First-principles data

At the ωB97M-V//PBE0-D3(BJ) level, the gas-phase reaction Y(OiPr)3 → Y(OH)(OiPr)2 + propene (remark: not checked against measurements) shows a Δ‡H at 298 K (one step) of 276.6 kJ mol⁻¹, an activation Gibbs energy ΔG‡ at 298 K and 1 bar for a single step of 278 kJ mol⁻¹, an activation Gibbs energy ΔG‡ at 500 K and 1 bar for a single step of 279 kJ mol⁻¹ and an activation Gibbs energy ΔG‡ at 700 K and 1 bar for a single step of 280 kJ mol⁻¹. At the ωB97M(2)//PBE0-D3(BJ) level, the gas-phase reaction Ru(allyl)2(CO)2 + H2 → Ru(allyl)H(CO)2 + propene (remark: not checked against measurements; oxidative addition wasn't searched) shows an enthalpy of activation at 298 K (one step, relative to separated reactants) of 124.3 kJ mol⁻¹. According to rev-vdW-DF2//PBE0-D3(BJ), the gas-phase reaction Al(CH3CH(CH3)O)(N(CH3)2)2 → AlH(N(CH3)2)2 + CH3C(CH3)O (remark: the same calculation in ωB97M-V missed its lab check on main-group barriers; the saddle lies below the separated products) has a one-step enthalpy of activation, 298 K of 134.3 kJ mol⁻¹. According to r2SCAN-D4//ωB97X-D3(BJ), the gas-phase abstraction Ir(MeCp)(chd) + CH3 → Ir(cyclo[C(CH2)CHCHCHCH])(chd) + CH4 (chd: 1,3-cyclohexadiene) (remark: the same calculation in ωB97M-V missed its lab check on activation energies) has an activation enthalpy ΔH‡ at 298 K for the doublet pathway from isolated reactants of 28.2 kJ mol⁻¹. At the r2SCAN-D4//ωB97X-D3(BJ) level, the gas-phase oxidative addition Ir(EtCp) + CH3OH → IrH(CH3O)(EtCp) (remark: the same calculation in ωB97M-V missed its lab check on activation energies; strong spin-orbit coupling is left out) shows a ΔH‡ (298 K, singlet path, vs. separated reactants) of -86.7 kJ mol⁻¹. According to ωB97M(2)//PBE0-D3(BJ), the gas-phase reaction GaH2(OEt) → GaH3 + MeCHO (remark: not checked against measurements; the saddle lies below the separated products) has a Δ‡H at 298 K (one step) of 126.3 kJ mol⁻¹. At the PBE0-D3(BJ) level, the gas-phase reaction InCl2(OEt) → InHCl2 + MeCHO (remark: not checked against measurements) shows a Δ‡H at 298 K (one step) of 114.1 kJ mol⁻¹ and an entropy of activation at 298 K and 1 bar (one step) of -7 J/(mol K). At the ωB97M(2)//PBE0-D3(BJ) level, the gas-phase reaction GaMe2(NEt2) → GaHMe2 + EtN=CHMe (remark: not checked against measurements) shows a Δ‡H at 298 K (one step) of 150.2 kJ mol⁻¹.